First-principles data

LAK on r2SCAN geometries gives an In atom (bonded to 4 O and 1 H; to 5 O without the defect; 1.90 Å from the defect) at an O vacancy holding one H (charge +1; as H on metal; the missing O was bonded to 2 In and 1 Ga; nearest metals In at 2.0 Å, Ga at 2.0 Å, In at 2.1 Å, Ga at 3.0 Å and In at 3.5 Å) in low-density a-InGaZnO4 model with ρ = 5.24 g·cm⁻³ (remark: such values missed their lab check, which had only other elements; a learned potential made the glass) a quadrupole coupling C_Q of ¹¹⁵In of 282 MHz.